{"compound": "Sn2Mn3", "system": "(10-11) film, ca. 9 Å thick, outermost tin exchanged for gallium", "method": "HSE06 hybrid DFT", "calculated bandgap energy [eV]": 0.00}
{"compound": "Al2GaInN3P", "space_group": "Cm", "method": "GW (G0W0 from r²SCAN)", "calculated bandgap energy [eV]": 0.79}
{"compound": "In2SnSiO6", "space_group": "P31m", "method": "r2SCAN meta-GGA", "calculated bandgap energy [eV]": 2.06}
{"compound": "Sn2Pt2MnLi", "space_group": "P-4m2", "method": "HSE06 hybrid DFT", "calculated bandgap energy [eV]": 0.00}